substrate-free ultrathin HfO<sub>2</sub> film (polar orthorhombic Pmn21 parent phase, (010) orientation, 6 cation layers), bare slab, Miller indices for a 3.4 × 5.1 × 3.8 Å cell
functional: HSE06 on r²SCAN+rVV10 geometries
remark: not checked against measurements
specific surface energy (mean of both faces): 0.9 J/m²
energy with respect to the bulk monoclinic (P21/c) phase: 370.4 meV per cation
energy of the parent bulk crystal relative to the bulk monoclinic (P21/c) phase: 135.6 meV per cation
vacuum-level difference ΔE<sub>vac</sub> between the two sides (absolute value): 0.00 eV